DFT results

- trigonal CsK$_2$Bi$_2$Br$_9$ (No. 150): hybrid DFT (HSE06) calculated least direct gap 3.13 eV, calculated band gap with spin-orbit coupling 2.13 eV, calculated least direct gap with spin-orbit coupling 2.33 eV
- monoclinic CsAlP$_2$Se$_6$S (No. 5): r2SCAN+rVV10 distance to the next valence band 0.09 eV
- triclinic C$_{14}$H$_8$CuF$_4$N$_4$O$_4$ (No. 2): r2SCAN+rVV10 nearest neighbours (N–H) 1.03 Å, nearest neighbours (C–H) 1.08 Å, nearest neighbours (C–O) 1.24 Å, nearest neighbours (C–N) 1.33 Å, nearest neighbours (C–F) 1.34 Å, nearest neighbours (C–C) 1.36 Å
- C16H14BrNO2S2 (P-1): r2SCAN+rVV10 electron mass (at 9° from a) 2.9 m_e, electron mass (at 11° from the normal to the ac plane) 25 m_e
- orthorhombic SrPdPt$_2$O$_6$ (No. 65): r2SCAN + spin-orbit coupling valence spin splitting 0.00 meV, valence spin splitting coefficient α 0.00 eV Å, conduction spin splitting 0.00 meV, conduction spin splitting coefficient α 0.00 eV Å
- RbLi2Cd2F7 (I4/mmm): DFT (r2SCAN) electron mass (in the ab plane) 0.50 m_e, electron mass (along c) 0.60 m_e
- trigonal Na$_2$Ni(SeO$_3$)$_2$ (No. 147): r2SCAN+U energy above hull 59 meV/atom, density 4.05 g/cm³
- tetragonal Mg$_5$HfPd$_4$ (No. 123): DFT (r2SCAN) sizes of spin moments (with spin-orbit coupling, Hf) 0.39 μB
- tetragonal TiTaVRh (No. 99): DFT (r2SCAN) permittivity at 633 nm (ε1) -0.66, permittivity at 633 nm (ε2) 24
- tetragonal TiMnRu$_2$ (No. 123): DFT (r2SCAN) energy of formation -0.49 eV/atom
- tetragonal Co$_2$B (No. 140): DFT (r2SCAN) log moment slope with log volume 0.73, hydrostatic bulk modulus 277 GPa
- monoclinic Sc$_2$Pt$_2$Ga$_3$Sn (No. 8): DFT (r2SCAN) colour CIELAB (L*) 78, colour CIELAB (a*) 1, colour CIELAB (b*) 3, colour CIELAB (C*) 3
- monoclinic Ba$_2$Gd(BO$_3$)$_2$Cl (No. 11): DFT (r2SCAN) shear modulus 30.2 GPa, Young's modulus 79.7 GPa, Poisson ratio 0.32, density 4.96 g/cm³, hydrostatic bulk modulus 69.6 GPa, universal anisotropy index 1.9
- monoclinic RhTaO$_4$ (No. 13): hybrid DFT (HSE06) calculated band gap 2.31 eV
- orthorhombic Ba$_2$ZnSnSe$_5$ (No. 36): r2SCAN+rVV10 distance to the next valence band 0.07 eV
- trigonal TlPbErCl$_6$ (No. 163): r2SCAN+rVV10 nearest neighbours (Er–Cl) 2.61 Å, nearest neighbours (Pb–Cl) 2.88 Å, nearest neighbours (Tl–Cl) 3.16 Å
- LiNiFeF6 (P42nm): r2SCAN+U magnetisation 0.36 T
- CrCoNi6 (Amm2): DFT (r2SCAN) electrons per atom (filled shells, Cr 3d) 5.1, band centre from the Fermi level (filled shells, Cr 3d) -2.74 eV, electrons per atom (filled shells, Co 3d) 7.7, band centre from the Fermi level (filled shells, Co 3d) -2.94 eV, electrons per atom (filled shells, Ni 3d) 8.8, band centre from the Fermi level (filled shells, Ni 3d) -2.31 eV
- monoclinic LiSr$_2$LaTe$_4$ (No. 10): hybrid DFT (HSE06) calculated band gap 1.59 eV
- BiTiGeO6 (P-31c): DFT (r2SCAN) net moment 0.00 μB/atom
- rhombohedral Ca$_2$IrSi (No. 160): r2SCAN+rVV10 mean Bader basin volume (Ca) 26.6 Å³, mean Bader basin volume (Ir) 38.9 Å³, mean Bader basin volume (Si) 17.8 Å³
- orthorhombic LiPbClF$_2$ (No. 63): DFT (r2SCAN) energy of formation -2.43 eV/atom
- WMoRh4 (C2/m): DFT (r2SCAN) interband ε2 (0.5 eV) 62, interband ε2 (0.75 eV) 56, interband ε2 (1 eV) 54, interband ε2 (1.25 eV) 50, interband ε2 (1.5 eV) 47, interband ε2 (2 eV) 42
- cubic Y$_4$Sb$_3$Te (No. 221): r2SCAN+rVV10 electrons per atom (filled shells, Te 5s) 1.6, band centre from the Fermi level (filled shells, Te 5s) -12.74 eV, electrons per atom (filled shells, Te 5p) 4.5, band centre from the Fermi level (filled shells, Te 5p) -4.42 eV
- orthorhombic Tb$_2$Ni$_2$Al (No. 71): DFT (r2SCAN) electrons per atom (filled shells, Tb 5d) 2.2, band centre from the Fermi level (filled shells, Tb 5d) -2.24 eV, electrons per atom (filled shells, Ni 3d) 8.9, band centre from the Fermi level (filled shells, Ni 3d) -2.01 eV, electrons per atom (filled shells, Al 3p) 2.4, band centre from the Fermi level (filled shells, Al 3p) -2.50 eV
- trigonal CsCaTmCl$_6$ (No. 149): r2SCAN+rVV10 quadrupole coupling size (Ca) 0.320 MHz, highest NQR line (Ca) 0.069 MHz, field gradient Vzz (Cl) 2.98 ×10²¹ V/m², field gradient's asymmetry (Cl) 0.93, quadrupole coupling size (Cl) 5.88 MHz, highest NQR line (Cl) 3.34 MHz
- orthorhombic Ba$_2$ZnSn$_3$ (No. 25): DFT (r2SCAN) electrons per atom (filled shells, Sn 5p) 3.5, band centre from the Fermi level (filled shells, Sn 5p) -2.49 eV
- rhombohedral B$_2$O$_3$ (No. 167): r2SCAN+rVV10 shifted to the HSE06 gap refractive index at long wavelengths 1.61, electronic permittivity 2.59, refractive index at 589 nm 1.62, birefringence at long wavelengths 0.175, birefringence at 589 nm 0.183, Abbe number 68; vs experiment: B2O3 (amorphous): refractive index = 1.485 (at 589 nm); B2O3 (hexagonal, P3121): size of the birefringence = 0.033
- PaON (F-43m): hybrid DFT (HSE06) calculated least direct gap 3.65 eV, calculated band gap with spin-orbit coupling 3.27 eV, calculated least direct gap with spin-orbit coupling 3.42 eV
- tetragonal Y$_4$RhZn$_3$ (No. 123): DFT (r2SCAN) resistivity times mean free path along worst axis 18.9 ×10⁻¹⁶ Ω m²
- C13H20O2 (Cc): r2SCAN+rVV10 distance to the next valence band 0.00 eV
- monoclinic PuTiCl$_6$ (No. 12): r2SCAN+U+rVV10 shifted to the HSE06 gap calculated onset above band gap 0.21 eV, onset of direct absorption at 10 per μm 3.59 eV, direct absorption at 589 nm 0.00 per μm, efficiency of an ideal solar cell 0.5 μm thick by direct absorption 6.8 %